Calculated properties

1. gaseous aniline, C atom (bonded to H and 2 C; C-C 1.39 to 1.40 Å; one of 2 alike), isolated molecule: r2SCAN ΔSCF on r2SCAN+rVV10 geometries C 1s XPS binding energy on the vacuum scale with single-line experimental calibration 289.86 eV, C 1s core-level shift with respect to C bound to 4 H atoms in gaseous CH4 -0.98 eV, initial-state contribution to the C 1s core-level shift relative to C bonded to 4 H in gas-phase CH4 0.45 eV, final-state component ΔE_final of the C 1s shift from C bonded to 4 H in CH4 gas -1.43 eV
2. CCN* dissociation to CN* + C* on δ-Ni2Si(100) (Ni termination, b < a < c setting): r2SCAN+rVV10//rev-vdW-DF2 (remark: the same calculation in rev-vdW-DF2 missed its lab check) transition-state energy relative to the adsorbed reactant 1.05 eV
3. BH2 adsorbed on Ru(0001): rev-vdW-DF2 d_min(B–Ru), adsorbate B to surface Ru 2.08 angstrom, d_min(H–Ru), adsorbate H to surface Ru 1.85 angstrom, intramolecular B–H bond length of the adsorbed species 1.31 angstrom
4. gas-phase reaction Si(CH3)3(OCH3) + SiH(OSiH3)3 → SiH(CH3)3 + Si(OCH3)(OSiH3)3, second reactant: a molecular model of a hydride; surface modeled: silica: ωB97X-D3(BJ) new Si–H bond length in the first product 1.49 angstrom, Mayer bond order of the first product's new silicon–hydrogen bond 0.94, Hirshfeld charge of Si in the first product 0.36 e, r(Si–O) for the bond formed in the second product 1.62 angstrom, Mayer bond order of the new Si-O bond in the second product 1.24, Hirshfeld charge of the reaction-site Si atom in the second product 0.60 e
5. BN (P63mc, #186), (11-20) prismatic stacking fault, with a shift of 1/2[1-101], repeated every 31 Å: TASK on r2SCAN geometries (remark: not checked against measurements) calculated band-gap shrinkage 0.291 eV, ΔE_VBM (E_VBM minus that of the perfect crystal) 0.040 eV, conduction band offset relative to the perfect crystal (positive upward) -0.251 eV
6. gas-phase reaction GeMe3(NC4H8) → GeMe3 + NC4H8, NC4H8: pyrrolidino: ωB97M(2)//PBE0-D3(BJ) (remark: not checked against measurements) DH_298 (bond dissociation enthalpy) 322.4 kJ mol⁻¹
7. amorphous multicomponent oxide with In, Ga and Zn cations in a mole ratio of 1:1:2, O atom (bonded to 2 In and 1 Zn at 1.93 to 2.17 Å), defect-free, quenched sample 2: LAK on r2SCAN geometries (remark: such values missed their lab check; a learned potential made the glass) nuclear quadrupole coupling constant C_Q of ¹⁷O 5.88 MHz
8. dimerized Si0.5Ge0.5(100)-2×1 with one H adsorbed at each end of every dimer, reaction Si-H* + AlMe3 → Si-AlMe2* + CH4 (ligand exchange on a hydrogen-ended surface), 1.22 nm² cell: ωB97M-V//r2SCAN+rVV10 (remark: not checked against measurements; one random arrangement of the alloy) E_a (relative to the adsorbed state) 1.28 eV, ΔE_TS with reactants at infinite separation as reference 0.71 eV, reverse reaction barrier relative to the adsorbed product state 1.58 eV, overall energy barrier including desorption (largest rise from any state to a later one) 1.28 eV